First-principles data

Q: What does DFT-PBEsol give for KEuPd5Cu5 (Cmm2)?
A: The longest distance from Eu to its first shell of neighbours is 3.430 Å.